Simulation summary

SrCa3O4 in C2/m by HSE06@PBE → calculated Eg (direct) 5.662 eV
Al3Ga3As4P2 in Cm by PET-OMAD-S+D3(BJ) (machine-learned potential) → bulk modulus K 76 GPa
rock-salt TiN in Fm-3m, -0.75% equibiaxial strain in (001) by PET-OMAD-S (machine-learned potential) → lowest ω_opt(Γ) (< 0 if imaginary) 521.8 cm⁻¹
Ba2ZrTiO6 in Fm-3m by DFT-PBEsol → electron band mass 0.58 m_0
Fe2CoPd in Cmmm by DFT-PBEsol → magnetization M 1.85 μB per atom
Pt2CuAl6 in I4/mmm, +0.75% equibiaxial strain in (001) by r2SCAN+SOC → DOS within ~0.2 eV of EF 0.348 states/eV per atom, E_strained − E_unstrained 1.083 meV per atom, mean in-plane stress σ∥ (positive = tensile) 1.290 GPa
cubic RbPbI3 in Pm-3m by PET-OMAD-S (machine-learned potential) → average volume per atom 48.5 A^3/atom
Nb2AsP in Imm2, -0.75% equibiaxial strain in (001) by DFT (LDA) → DOS within ~0.2 eV of EF 0.176 states/eV per atom, E_strained − E_unstrained 2.252 meV per atom, mean in-plane stress σ∥ (positive = tensile) -2.815 GPa
Si2N2O in Cmc2_1, +3.6% equibiaxial strain in (010) by PBE+D4 → E_strained − E_unstrained 30.65 meV per atom, mean in-plane stress σ∥ (positive = tensile) 11.46 GPa
diamond cubic Sn by PET-OMAD-S (machine-learned potential) → GH 18.39 GPa, polycrystalline Young's modulus (Hill) 48.10 GPa, C11 57.69 GPa, C12 33.80 GPa, C44 24.55 GPa, Poisson's ratio (Voigt–Reuss–Hill average) 0.308; vs experiment: C11 69.1 GPa (α (diamond cubic)), C12 29.3 GPa (gray tin, 300 K), C44 36.2 GPa (gray tin); Sn (I41/amd): shear modulus 20 GPa, Young's modulus 49.9 GPa (cast); Sn (beta (white tin), I41/amd): Poisson's ratio 0.33
CoAgCu2 in P2 by MACE-MPA-0 (machine-learned potential) (remark: without LO-TO splitting) → highest optical phonon frequency at Γ 242 cm⁻¹
Al4TeSeS2 in P3m1 by PBE+D3 → formation enthalpy -0.68 eV/atom